[ωB97X] monoclinic Ba5 S6 Sn1 (space group C2/m, #12): computed band-gap energy = 6.86 eV